Calculated properties

tetragonal intermetallic Ir2ZnGa2 (#127)
functional: r2SCAN
fraction of daylight transmitted by a 10-nm-thick film: 30 %

AgPtF6 (C2/m)
functional: r²SCAN shifted to the HSE06 gap
α at 589 nm (direct transitions only): 35 per μm

tetragonal intermetallic Mn3Co4Al (#139)
functional: r²SCAN+SOC
magnetocrystalline anisotropy constant: -0.23 MJ/m³
MCA energy: -0.019 meV per magnetic atom

monoclinic HfO2 (#14), niobium–oxygen complex (Nb_Hf–O_i)
functional: PBE0
remark: Nb_Hf–O_i(+1) is lower with its parts further apart
binding energy of the complex ((Nb_Hf-O_i) (q = +1) formed from Nb_Hf (q = +1) + O_i (q = 0), > 0 is attractive): -0.14 eV